Simulation summary

1. Sn2YZr in Pm, no. 6: HSE03 electronic density of states near the Fermi level (within about 0.4 eV) 0.386 states/eV per atom
2. HfS6TiZr in Cm, no. 8: PET-OMAD-S+D3(BJ) (machine-learned potential) formation enthalpy -1.61 eV/atom
3. MgSe2Zn in P3m1, no. 156: LDA electron effective mass 0.13 m0
4. AuSn2In in I4/mmm: mBEEF (remark: doubtful) ⟨v_F⟩ 11.67 10⁵ m/s
5. Rh3YZr2 in P4/mmm, no. 123: r2SCAN V/N 18.6 Å3/atom
6. HgNaPS4 in I-4, no. 82: PET-MAD-S 1.6+D3(BJ) (machine-learned potential) (remark: doubtful: the cell is unstable against strain in DFT) single-crystal elastic constant C11 31.94 GPa, single-crystal elastic constant C12 27.62 GPa, single-crystal elastic constant C13 24.81 GPa, single-crystal elastic constant C33 28.28 GPa, single-crystal elastic constant C44 -17.92 GPa
7. BaGa2Mg4Pb in P4/mmm, no. 123: r²SCAN+rVV10 electronic density of states near the Fermi level (within about 0.2 eV) 0.320 states/eV per atom
8. BeOsPb in I4mm, no. 107: LAK V/N 16.9 Å3/atom